{"compound": "NbRhAg₂", "space_group": "P4/mmm, No. 123", "method": "DFT-PBEsol", "softest optical mode frequency at q = 0 (negative if unstable) [cm-1]": 86.48}
{"compound": "RuCuGa", "space_group": "P4/nmm, No. 129", "method": "DFT-PBEsol", "softest optical mode frequency at q = 0 (negative if unstable) [cm-1]": 78.39}
{"compound": "Li₅PO", "space_group": "P4/mmm, No. 123", "method": "DFT-PBEsol", "remark": "doubtful: two programs disagree under PBEsol", "softest optical mode frequency at q = 0 (negative if unstable) [cm-1]": 120.8}
{"compound": "YRhGe₃", "space_group": "I4mm, No. 107", "method": "PET-MAD-S 1.6 (machine-learned potential)", "softest optical mode frequency at q = 0 (negative if unstable) [cm-1]": 84.92}
{"compound": "FePd", "space_group": "I41/amd", "system": "+1% biaxial strain in the (001) plane, other dimensions held", "method": "PET-OMat-S (machine-learned potential)", "softest optical mode frequency at q = 0 (negative if unstable) [cm-1]": 146.8}
{"compound": "Hg₂SnGeAs₄", "space_group": "I4̄, No. 82", "method": "DFT-PBEsol", "remark": "metallic, and in good metals electrons carry most of the heat; the lattice part leaves out scattering by electrons, so may be too high", "softest optical mode frequency at q = 0 (negative if unstable) [cm-1]": 21.66, "in-plane (⊥ c) lattice thermal conductivity at room temperature [W m⁻¹ K⁻¹]": 1.454}
{"compound": "TiNi2Si2", "space_group": "I4/mmm", "method": "DFT-HSE06", "softest optical mode frequency at q = 0 (negative if unstable) [cm-1]": 150.9}
{"compound": "Pd₂RhIn₃", "space_group": "P3̄m1, No. 164", "method": "DFT-HSE06", "softest optical mode frequency at q = 0 (negative if unstable) [cm-1]": 70.57}
{"compound": "CsNaPdH₂", "space_group": "I4mm, No. 107", "method": "DFT-r2SCAN", "softest optical mode frequency at q = 0 (negative if unstable) [cm-1]": -25.59}
{"compound": "Li₄HgN₂", "space_group": "R3̄m, No. 166", "method": "DFT-PBEsol", "softest optical mode frequency at q = 0 (negative if unstable) [cm-1]": 156.5, "average high-frequency dielectric constant": 6.405, "orientationally averaged refractive index in the long-wavelength limit": 2.531}
{"compound": "ThCr2Si2-type BaRh₂As₂", "method": "DFT-r2SCAN", "softest optical mode frequency at q = 0 (negative if unstable) [cm-1]": 80.29}
{"compound": "Bi₂Sb₂STe₅", "space_group": "R3m, No. 160", "method": "r2SCAN+rVV10", "softest optical mode frequency at q = 0 (negative if unstable) [cm-1]": 16.24}